{"compound": "4H-SiC", "system": "Mg substituting for Si neighboring O substituting for C (Mg_{Si}–O_{C}), 4H polytype, charge -1, spin 1/2, on the hexagonal site of C and the quasi-cubic site of Si, about Cs symmetry, nucleus: Si with 4 C at 1.89 to 1.90 Å, 2.7 Å from the atom with the most spin", "method": "DD-PBE0 on HSE06 geometries", "remark": "the isotropic part lacks core polarization", "²⁹Si a_iso [MHz]": -37.7, "²⁹Si dipolar hyperfine coupling T (A∥ = a_iso + 2T) [MHz]": -1.59}